Computed values

| compound | space group | system | method | transition level above valence band (+1/-1) [eV] | transition level below conduction band (+1/-1) [eV] |
|---|---|---|---|---|---|
| K4SnO4 | P-1 | F on O's site, site 2i at 0.03 0.8 0.88 | hybrid DFT (HSE06) | 3.26 | 0.75 |